Computed values

Formula	Theory	Remark	Result
*BBr3 → *BBr2 + *Br over Mo(111)	harmonic transition-state theory on r²SCAN+rVV10//rev-vdW-DF2	the same calculation in rev-vdW-DF2 missed its lab check on barriers; a reactant or product has no intact minimum	log10(k_f/s⁻¹) at 200 °C 12.5; log10(k_f/s⁻¹) at 300 °C 12.5; log10(k_f/s⁻¹) at 400 °C 12.5; log₁₀ of the surface reaction probability per collision from the gas phase at 300 °C 0.0
SiN* → N* + Si* on Rh(211)	harmonic transition-state theory on r²SCAN+rVV10//rev-vdW-DF2	the same calculation in rev-vdW-DF2 missed its lab check on barriers; the slab's lower magnetic state isn't used	log10(k_f/s⁻¹) at 200 °C 3.7; log10(k_f/s⁻¹) at 300 °C 5.4; log10(k_f/s⁻¹) at 400 °C 6.5; log10 of the site-normalized backward rate constant in s⁻¹ at unit coverages, 300 °C -0.4